{"compound": "CdInAlO₄", "space_group": "R3m, rhombohedral", "system": "uniaxial strain ε = +1% along [112̄0]", "method": "DFT (PBEsol)", "remark": "doubtful: the differences between the cells may be largely numerical noise or rounding", "harmonic mean of the directional hole effective masses [mₑ]": 2.691}
{"compound": "SnSiO₄", "space_group": "P4̄2₁m, tetragonal", "method": "DFT (PBE)", "harmonic mean of the directional hole effective masses [mₑ]": 1.578}
{"compound": "alpha-Sr3P2O8", "space_group": "R-3m", "method": "DFT (PBE)", "harmonic mean of the directional hole effective masses [mₑ]": 1.990}
{"compound": "Na₄Br₃Cl", "space_group": "Pm3̄m, cubic", "system": "+2% biaxial strain parallel to (001)", "method": "SCAN", "harmonic mean of the directional hole effective masses [mₑ]": 1.104, "strain energy per atom [meV atom⁻¹]": -0.058, "average in-plane normal stress (+ tensile, − compressive) [GPa]": 0.993}
{"compound": "YAl2GaN4", "space_group": "Cmmm", "system": "+3% biaxial strain in the (010) plane", "method": "DFT (PBE)", "remark": "doubtful", "harmonic mean of the directional hole effective masses [mₑ]": 0.609}
{"compound": "LaScAl₂O₆", "space_group": "P3̄m1, trigonal", "method": "SCAN", "harmonic mean of the directional hole effective masses [mₑ]": 1.737}
{"compound": "SnGeO₃", "space_group": "C2/m, monoclinic", "system": "-0.75% biaxial strain parallel to (001)", "method": "r2SCAN+rVV10", "harmonic mean of the directional hole effective masses [mₑ]": 0.378, "strain energy per atom [meV atom⁻¹]": 0.876, "average in-plane normal stress (+ tensile, − compressive) [GPa]": -1.219}
{"compound": "Pb₈SSe₄Te₃", "space_group": "P3m1, trigonal", "method": "GLLB-SC", "harmonic mean of the directional hole effective masses [mₑ]": 0.971}
{"compound": "SnGe₂SiO₈", "space_group": "C2/m, monoclinic", "system": "+1.5% biaxial strain parallel to (001)", "method": "r2SCAN+D3(BJ)", "harmonic mean of the directional hole effective masses [mₑ]": 1.417}
{"compound": "GaB7N6P2", "space_group": "Cm", "system": "at 1.5 GPa", "method": "PBE+D3(BJ)", "harmonic mean of the directional hole effective masses [mₑ]": 0.418}
{"compound": "SrCaGa₂H₂F₈", "space_group": "I4/mmm, tetragonal", "system": "under biaxial strain of +2% in the (100) plane, other dimensions fixed", "method": "DFT (PBEsol)", "harmonic mean of the directional hole effective masses [mₑ]": 7.672, "average in-plane normal stress (+ tensile, − compressive) [GPa]": 3.326}
{"compound": "Rb2CaH4", "space_group": "I4/mmm", "system": "-1% biaxial strain in the (110) plane", "method": "mBJ", "harmonic mean of the directional hole effective masses [mₑ]": 2.992}
{"compound": "CdHgZn₂S₄", "space_group": "P3m1, trigonal", "method": "DFT (PBEsol)", "harmonic mean of the directional hole effective masses [mₑ]": 0.304, "Hill-averaged shear modulus GH [GPa]": 22.76, "Young's modulus E in the Hill approximation [GPa]": 61.36, "elastic stiffness constant C11 [GPa]": 94.29, "elastic stiffness constant C12 [GPa]": 52.39}
{"compound": "KAuS", "space_group": "Cmcm, orthorhombic", "system": "uniaxial strain ε = -0.8% along [001]", "method": "AM05", "harmonic mean of the directional hole effective masses [mₑ]": 0.871}
{"compound": "Ba2SrTi3O9", "space_group": "P4mm", "system": "+1.2% biaxial strain in the (001) plane", "method": "DFT (PBEsol)", "harmonic mean of the directional hole effective masses [mₑ]": 1.152, "strain energy per atom [meV atom⁻¹]": 3.281, "average in-plane normal stress (+ tensile, − compressive) [GPa]": 3.655}
{"compound": "WMoSe₂Te₂", "space_group": "P3m1, trigonal", "method": "rev-vdW-DF2", "harmonic mean of the directional hole effective masses [mₑ]": 1.145}
{"compound": "In₂Al₃BN₆", "space_group": "P3m1, trigonal", "method": "DFT (PBE)", "remark": "doubtful: the gap is so narrow that the bands may be inverted", "harmonic mean of the directional hole effective masses [mₑ]": 0.540}
{"compound": "ZrHf3O8", "space_group": "C222", "method": "DFT (PBE)", "remark": "doubtful", "harmonic mean of the directional hole effective masses [mₑ]": 1.652}
{"compound": "TiZrS₄", "space_group": "P3m1, trigonal", "method": "WC", "remark": "doubtful: the gap is so narrow that the bands may be inverted", "harmonic mean of the directional hole effective masses [mₑ]": 0.541}
{"compound": "Sc4InN5", "space_group": "Immm", "system": "-1.2% uniaxial strain along [001]", "method": "DFT-LDA", "harmonic mean of the directional hole effective masses [mₑ]": 0.490, "strain energy per atom [meV atom⁻¹]": 2.082, "uniaxial stress (+ tensile, − compressive) [GPa]": -4.584}
{"compound": "Al₄Se₃S", "space_group": "P3m1, trigonal", "method": "PBE+D3(BJ)", "harmonic mean of the directional hole effective masses [mₑ]": 0.462, "Hill-averaged shear modulus GH [GPa]": 18.82, "Young's modulus E in the Hill approximation [GPa]": 47.12, "elastic stiffness constant C11 [GPa]": 96.61, "elastic stiffness constant C12 [GPa]": 25.79}
{"compound": "GeC3O8", "space_group": "C2", "method": "r2SCAN meta-GGA", "harmonic mean of the directional hole effective masses [mₑ]": 2.090}
{"compound": "BaFCl", "space_group": "P4/nmm", "system": "on the lattice of PbFCl", "method": "DFT-LDA", "harmonic mean of the directional hole effective masses [mₑ]": 1.226}
{"compound": "Hf2Zr3O10", "space_group": "I4/mmm", "method": "DFT (PBE)", "remark": "doubtful", "harmonic mean of the directional hole effective masses [mₑ]": 0.729}